At the DFT (r2SCAN) level, Se on the N site of a two-Si-coordinated N dangling bond near the interface of Si3N4 on the polar surfaces of GaN (Si3N4/GaN interface #1 (Ga-polar, (0001)), 5.4 Å on the amorphous Si3N4 side) (remark: one site in one model; the defect moves or rebonds away from this site; the same calculation in HSE06 missed its lab check) shows a thermodynamic charge transition level ε(+2/0) referenced to the GaN valence band maximum of 0.99 eV.
At the HISS level, a •N≡Ga3 dangling bond with an added F, near the interface of Al2O3 on GaN(0001) (1.2 Å inside GaN from interface 2, Al2O3/GaN on the (000-1) N face) (remark: one site in one model; a lower structure may be missing; the passivant doesn't stay bonded at the defect; the defect moves or rebonds away from this site; its depth differs with its charge; the same calculation in HSE06 missed its lab check) shows a thermodynamic charge transition level ε(0/-1) referenced to the GaN valence band maximum of 1.07 eV and a thermodynamic charge transition level ε(-1/-2) referenced to the GaN valence band maximum of 2.15 eV.
At the HISS level, interstitial O near the Al2SiO5/GaN(0001) interface (1.3 Å into the GaN from interface 2, the N face, (000-1), of GaN against Al2SiO5, bonded to 4 Ga at charge +2, bonded to 3 Ga at charge -2) (remark: one site in one model; includes a wider rearrangement of the stack; the defect moves or rebonds away from this site; its depth differs with its charge; the same calculation in HSE06 missed its lab check) shows a thermodynamic charge transition level ε(+2/0) referenced to the GaN valence band maximum of 1.74 eV.
According to hybrid DFT (HSE06), N_O near the SiO2/GaN polar-face interfaces (amorphous SiO2 on GaN(0001) (Ga face), interface no. 1, 2.3 Å from the interface into the SiO2, site with 2 Si nearest neighbours) (remark: one site in one model; this method missed its lab check) has a thermodynamic charge transition level ε(+1/0) referenced to the GaN valence band maximum of 0.31 eV, a trap depth below the GaN conduction band edge, +1/0 transition of 2.90 eV, a thermodynamic transition level ε(+1/0) relative to the valence band maximum of amorphous SiO2 of 1.36 eV, an energy from the +1/0 transition level up to the amorphous SiO2 CBM of 6.11 eV, a thermodynamic charge transition level ε(0/-1) referenced to the GaN valence band maximum of 1.94 eV and a trap depth below the GaN conduction band edge, 0/-1 transition of 1.27 eV.
According to hybrid DFT (HSE06), the oxygen vacancy with an added hydrogen atom near the interface of HfO2 deposited on GaN(0001) (HfO2/GaN interface #1 (Ga-polar, (0001)), 0.8 Å on the amorphous HfO2 side) (remark: one site in one model; a metastable level; includes a wider rearrangement of the stack; this method missed its lab check) has a thermodynamic charge transition level ε(0/-1) referenced to the GaN valence band maximum of 2.68 eV.
According to HISS, near-interface V_Ga, fully strained (pseudomorphic) Al0.5Ga0.5N on GaN(0001) (1.0 Å deep in Al0.5Ga0.5N, from interface 2 (N-polar (000-1) GaN against Al0.5Ga0.5N), 4-fold N coordinated) (remark: one site in one model; the defect moves or rebonds away from this site; the same calculation in HSE06 missed its lab check) has a thermodynamic charge transition level ε(+4/+3) referenced to the GaN valence band maximum of 0.38 eV and a thermodynamic charge transition level ε(+3/0) referenced to the GaN valence band maximum of 0.86 eV.